Calculated properties

r²SCAN+rVV10 run on non-crystalline Hf2Si2O5N2, reaction Si-O + NH3 → Si-NH2 + H-O of one molecule with one Si-O bond, at one 1.59 Å bond picked as typical, with the attacked Si bonded to 4 O, and the leaving O to 1 Si and 1 Hf at an angle of 129° to the bond, with the molecule beside it, before it reacts (remark: a learned potential made the glass; other bonds change too) finished: Bader charge of the attacked Si = 3.23 e, Bader charge of the leaving O = -1.50 e, Bader charge of the molecule's N = -1.28 e, Bader charge of the transferred H = 0.43 e
PBEsol on r²SCAN geometries run on Pd2Si (P-62m), Hf migration by the vacancy mechanism, on Pd's site, paired with a vacancy of Pd (remark: not checked against measurements; activation energies built on it missed their lab check) finished: migration barrier (within the (001) plane) = 1.60 eV, upper bound on the migration barrier (in all three dimensions) = 2.11 eV, top of the highest hop in which the guest moves (above the lowest guest-vacancy pair) = 1.52 eV